Simulation summary

cubic WRu2Zn in #225, at 10 GPa
functional: r²SCAN
remark: without LO-TO splitting
top zone-centre optical mode: 264 cm⁻¹